| Crystal | Space group | Functional | Resistivity at 300 K of a square wire 8 nm wide in r2SCAN [μΩ cm] |
|---|---|---|---|
| BaTlSn | P3m1 | r2SCAN | 117.7 |
| La2Mg2BeSi3 | Amm2 | r2SCAN | 46.2 |
| CrB-type ZrSi | - | r2SCAN | 32.4 |
| PbTh2ON | I-4m2 | r2SCAN | 32.6 |
| BaNiSn3 | I4mm | r2SCAN | 39.6 |
| SrIrGe2 | Cmcm | r2SCAN | 34.3 |
| Ti2O | Pnnm | r2SCAN | 41.0 |
| Sc3PtBe3Si2 | P-62m | r2SCAN | 55.1 |